Calculated properties

Calculations on SrScO (strontium scandium oxide) (space group P4/nmm) with r²SCAN yield a volume of 26.6 Å³/atom.
With r²SCAN+rVV10, we obtain for MgZrTe₃ (magnesium zirconium telluride) (space group Fddd) a volume of 30.1 Å³/atom.
With r²SCAN, we obtain for Cu₂ZrO₃ (copper zirconium oxide) (space group P1) a volume of 13.3 Å³/atom.
With r²SCAN+rVV10, we obtain for the Ni-Bi compound NiBi₃ (space group Pnma) a volume of 26.1 Å³/atom.
Calculations on Li₂CoO₂ (lithium cobalt oxide) (space group P4₂/nmc) with r²SCAN+U yield a volume of 9.7 Å³/atom.
Calculations on NaCu₂F₆ (sodium copper fluoride) (space group C2/m) with r²SCAN yield a volume of 12.2 Å³/atom.
With r²SCAN, we obtain for Ga2RuO5 (space group Pc) a volume of 10.0 Å³/atom.
Calculations on Ga₂ZnSiS₆ (space group Pna2₁) with r²SCAN+rVV10 yield a volume of 21.0 Å³/atom.
Calculations on LaYGa₂O₆ (lanthanum yttrium gallium oxide) (space group I4₁) with r²SCAN yield a volume of 13.0 Å³/atom.
With r²SCAN, we obtain for RuSi₂O₆ (space group P2₁) a volume of 12.3 Å³/atom.
With HSE06, we obtain for NaCaBiO₄ (sodium calcium bismuth oxide) (space group P4₁22) a volume of 15.4 Å³/atom.
With r²SCAN, we obtain for the Ti-Cu-Au compound TiCu₃Au₂ (space group Pmm2) a volume of 14.6 Å³/atom.